crystal, symmetry, system, theory, remark, result, experiment
ZrCl4, Cmmm, -, r2SCAN+D4, -, density 2.83 g/cm³; energy above competing phases 78 meV/atom, "ZrCl4 (monoclinic, P2/c): density 2.8 g/cm³"
LiRh2Si2, I4/mmm, -, r²SCAN, -, "highest vibration at Γ, without the longitudinal shift 487 cm⁻¹; lowest optical vibration 177 cm⁻¹; root-mean-square frequency of the vibrations 272 cm⁻¹", -
HgPb3, Pm-3m, -, r2SCAN+rVV10, -, calculated band gap 0.00 eV, -
anatase TiO2, I4_1/amd, start: r²SCAN, G₀W₀@r2SCAN, -, least direct gap by G0W0 from r2SCAN 4.03 eV; excess of the least direct gap over the band gap by G0W0 from r2SCAN 0.36 eV, smallest direct gap 3.5 eV (anatase)
K2Na(BF4)F2, I-4m2, -, r²SCAN, -, net magnetic moment 0.00 μB/atom, -
ReOs, Pmma, -, r²SCAN, -, net magnetic moment 0.00 μB/atom, -
MoFeP, Pnma, -, r²SCAN, the magnetic order is undecided, net magnetic moment 0.00 μB/atom, -
ThAg2As2, P-3m1, -, HSE, -, calculated least direct gap 1.78 eV; density 8.70 g/cm³, -
SrCdSnSe4, Ama2, -, HSE, -, calculated band gap 2.52 eV, SrCdSnSe4 (orthorhombic): band gap 1.54 eV
RbTaO3, R3m, -, "r2SCAN, of the electrons alone, at long wavelengths", -, refractive index 2.189; birefringence 0.048, -
LiTbMo2O8, C2, -, r²SCAN, 4f moments left out, net magnetic moment 0.00 μB/atom, -
Ba2Mg2WSb2O12, P312, -, HSE, -, calculated band gap 4.20 eV, -